Computed values

1. Ba3HfSn2O9 [Cmmm]: PBEsol (remark: doubtful) hole eff. mass (directional harmonic avg.) 1.039 m_e
2. orthorhombic MgSnSiO5 [Amm2, orthorhombic], +1.6% uniaxial strain along [001]: PBE (remark: doubtful) hole eff. mass (directional harmonic avg.) 2.875 m_e
3. BiSbTe3, two-dimensional crystal: PBEsol hole eff. mass (directional harmonic avg.) 0.685 m_e
4. monoclinic LaSb3O8 [Cm, monoclinic], on the lattice of LaBi3O8: LDA hole eff. mass (directional harmonic avg.) 1.298 m_e
5. SrPbTi2O6 [P4/mmm], +2% biaxial strain in the (001) plane: PBE (remark: doubtful) hole eff. mass (directional harmonic avg.) 1.704 m_e
6. tetragonal ordered Na3OBr0.5I0.5 [P4/mmm, tetragonal]: PBE hole eff. mass (directional harmonic avg.) 1.357 m_e, G_H 20.83 GPa, modulus of elasticity (Hill average) 50.86 GPa, elastic stiffness constant C11 57.81 GPa, elastic stiffness constant C12 17.03 GPa
7. trigonal PbCdTe2 [P3m1, trigonal], at 1.5 GPa: mBJ hole eff. mass (directional harmonic avg.) 0.443 m_e
8. rhombohedral Ti2Si3C5 [R3m, rhombohedral], on the lattice of Zr2Si3C5: r2SCAN hole eff. mass (directional harmonic avg.) 0.726 m_e
9. ScAgBr4 [P2/m], -2.4% uniaxial strain along [001]: GLLB-SC hole eff. mass (directional harmonic avg.) 1.085 m_e
10. trigonal BaSr2Zr3O9 [P-3m1, trigonal]: PBEsol (remark: doubtful) hole eff. mass (directional harmonic avg.) 1.230 m_e
11. tetragonal La2YAl3O9 [P4/mmm, tetragonal], +1.5% biaxial strain in the (001) plane, other dimensions held: r2SCAN (remark: doubtful) hole eff. mass (directional harmonic avg.) 0.946 m_e
12. monoclinic ordered WS1.75Te0.25 [Cm, monoclinic], -0.8% uniaxial strain along [100]: PBE+D3(BJ) hole eff. mass (directional harmonic avg.) 0.774 m_e, strain energy 0.851 meV/atom, applied uniaxial stress (σ > 0 for tension) -1.764 GPa
13. orthorhombic AgBiO2 [Pmc2_1, orthorhombic]: PBE hole eff. mass (directional harmonic avg.) 1.074 m_e
14. tetragonal GeO2 [I-4m2, tetragonal]: PBEsol+D3(BJ) hole eff. mass (directional harmonic avg.) 4.410 m_e
15. rhombohedral ordered In1.5Al0.5O3 [R3, rhombohedral]: revPBE (remark: doubtful) hole eff. mass (directional harmonic avg.) 2.407 m_e
16. tetragonal ordered Hf0.5Ti0.5O2 [P-4m2, tetragonal]: PBE (remark: doubtful) hole eff. mass (directional harmonic avg.) 1.255 m_e